Calculated properties

Calculations on antimony sulfate in No. 167 with r2SCAN yield a valence-band separation Ev1 − Ev2 of 0.67 eV.
Calculations on CuAuAl₂S₄ in No. 121 with r2SCAN yield a valence-band separation Ev1 − Ev2 of 0.00 eV.
With r2SCAN, we obtain for NaC₃O₃N₃H₃Cl in No. 194 a valence-band separation Ev1 − Ev2 of 0.00 eV.
With r2SCAN+rVV10, we obtain for Cs2SeBr4Cl2 in I4/mmm a valence-band separation Ev1 − Ev2 of 0.29 eV.
Calculations on AgCdAlTe3 in Cm with r2SCAN+rVV10 yield a valence-band separation Ev1 − Ev2 of 0.40 eV.
With r2SCAN+rVV10, we obtain for Tl2PdBrCl3 in Amm2 a valence-band separation Ev1 − Ev2 of 0.58 eV.
Calculations on C₁₄H₁₈Cl₂N₂S₂ in No. 14 with r2SCAN+rVV10 yield a valence-band separation Ev1 − Ev2 of 0.00 eV.
With r2SCAN, we obtain for La2Zr2O5Se2 in I4/mmm a valence-band separation Ev1 − Ev2 of 0.00 eV.